Calculated properties

hydroxylated α-cristobalite SiO2(101) (single silanols, 4.9 OH/nm²), surface O atom (bonded to 2 Si, and to La of the adsorbate; 1.7 Å below the adsorbate-free surface's top heavy atom) beside the adsorbed product of the step La-O-H* + Hf(NMe2)4 → La-O-Hf(NMe2)3* + HNMe2 (earlier: LaCp3 binds at O-H and loses Cp as CpH, then H2O replaces the grafted group's Cp with OH, releasing CpH (twice)), adsorbed at a surface density of 0.61 × 10¹⁴ per cm² by HSE06 ΔSCF on r2SCAN+rVV10 geometries (remark: its lab check passed, but had no case like this; the product may have lower forms) → O 1s XPS binding energy referred to the vacuum level of the surface before adsorption and calibrated to a single measured peak 538.15 eV, O 1s BE shift from the substrate signal 0.19 eV